Crystal	Space group	Case	Theory	Remark	A_iso(²⁹Si) [MHz]	Anisotropic ²⁹Si hyperfine constant b (A∥ = a + 2b) [MHz]
4H-SiC	P63mc	Ga on Si's site next to interstitial C, 4H polytype, charge 0, spin 1/2, on the quasi-cubic site of Si, about Cs symmetry, nucleus: Si with 5 C at 1.84 to 1.98 Å, 1.97 Å from the atom with the most spin	DFT-HSE06	the isotropic part lacks core polarization	34.6	1.87